DFT results

| Compound | Symmetry | System | measured | Method | Remark | Result |
|---|---|---|---|---|---|---|
| CsPbBrCl2 perovskite | P4/mmm, #123 | - | - | DFT (PBEsol) | - | bulk modulus B 24 GPa |
| WSSe | P3m1, #156 | - | - | PET-OMAD-S+D3(BJ) (machine-learned potential) | - | ΔE relative to the P63mc configuration 3.718 meV/atom |
| ordered Sn0.25Ge0.75Se0.25Te0.75 | Cm, #8 | - | - | DFT-LDA | doubtful: it includes the strain energy of another functional's geometry | ΔH_f -0.14 eV per atom |
| ZnAl2O4 spinel | Fd-3m, #227 | - | a = 8.1 Å (H1_1 (spinel type), diffraction), density 4.58 g/cm³ (spinel) | DFT (PBE) | - | a-axis length 8.177 angstrom; crystallographic density D_x 4.454 g/cm^3; ⟨d_NN⟩ 1.939 angstrom; distance from zinc to the closest atom in its first coordination shell 1.975 angstrom; longest Zn–neighbour distance in the first coordination sphere 1.975 angstrom |
| PdNiSi | P3m1, #156 | uniaxial strain ε = +1% along [1-100] | - | DFT (PBEsol) | - | mean transverse normal strain -0.585 % |
| ordered RbMg0.5Zn0.5F3 | P4/mmm, #123 | (001) plane strained biaxially by +0.75% | - | DFT (PBEsol) | - | relative change in the (001) interplanar spacing -0.573 % |
| ordered In0.25Ga0.5Sc0.25N | P-42m, #111 | uniaxial strain ε = -1% along [100] | - | MACE-MPA-0 (machine-learned potential) | - | E(ε) − E(0) 0.354 meV/atom; axial stress under uniaxial loading (tensile positive) -0.839 GPa |
| CdI2 | - | sheet, +3% biaxial strain in its plane | - | DFT (PBEsol) | - | E(ε) − E(0) 8.947 meV/atom; average in-plane stress (tensile positive) 0.951 N/m |